baddeleyite-type HfO₂, H–O defect pair (Hᵢ–Oᵢ), spin-polarized, total moment 1 μB at charge state +2 and 0 μB at charge state +1, not the lowest-energy structure but a metastable one at charge state +1 / HSE06 (remark: the pair isn't bound at some charges; one vibration describes it poorly; one charge is only metastable; such values missed their lab check) / effective mode energy in charge state +2, one-dimensional +2/+1 configuration coordinate 24 meV / S_HR in charge state +1, from the geometry of charge state +2 50 / effective mode energy in charge state +1, one-dimensional +2/+1 configuration coordinate 30 meV / PL FWHM (0 K, electron capture, initial charge +2) 0.40 eV